Simulation summary

crystal & space group & system & functional & remark & result \\
\hline
Na₁₀SrSn₁₂ & No. 217 & - & DFT-r2SCAN & - & ε(0) 17.4 \\
CaP & No. 189 & hole carriers & HSE06 + SOC & - & Seebeck coefficient (1e+18 cm⁻³ doping, 900 K) 523 uV/K; Seebeck coefficient (1e+19 cm⁻³ doping, 900 K) 415 uV/K; Seebeck coefficient (1e+20 cm⁻³ doping, 900 K) 226 uV/K; Seebeck coefficient (1e+21 cm⁻³ doping, 900 K) 79 uV/K \\
CrThS3 & Pnma & at 300 K & DFT-r2SCAN & - & lattice thermal conductivity κL 1.6 W/m·K; isotopically pure κph 1.6 W/m·K; phonon thermal conductivity for a grain size of 100 nm 1.2 W/m·K; lattice thermal diffusivity 0.85 mm²/s; heat capacity at constant volume (Cv) 1.83 MJ/(m³ K); specific-heat-weighted anharmonic phonon linewidth in percent of frequency 3.3 \\
beta-V₂O₅ & No. 11 & - & r²SCAN+rVV10 & - & V-projected mean phonon frequency 354 cm⁻¹; O-projected mean phonon frequency 454 cm⁻¹ \\
Ca₃Gd₄O₉ & No. 146 & - & DFT-r2SCAN & - & √⟨u²⟩ per Cartesian component for Ca at 298 K 0.099 Å; √⟨u²⟩ per Cartesian component for Gd at 298 K 0.075 Å; √⟨u²⟩ per Cartesian component for O at 298 K 0.113 Å \\
braunite Mn₇SiO₁₂ & - & - & r²SCAN+U & - & mean onsite force constant of the manganese atoms 269 N/m; mean onsite force constant of the silicon atoms 740 N/m; mean onsite force constant of the oxygen atoms 227 N/m \\
PbICl & Pnma & - & r²SCAN+rVV10 & - & cv at 298 K 0.198 J/g·K \\
Ag₃(PF₆)F₂ & No. 21 & hole carriers & r²SCAN + SOC & The holes are so heavy that they may hop rather than move in bands, which the calculation assumes & Seebeck coefficient (1e+18 cm⁻³ doping, 900 K) 829 uV/K; Seebeck coefficient (1e+19 cm⁻³ doping, 900 K) 631 uV/K; Seebeck coefficient (1e+20 cm⁻³ doping, 900 K) 433 uV/K; Seebeck coefficient (1e+21 cm⁻³ doping, 900 K) 231 uV/K \\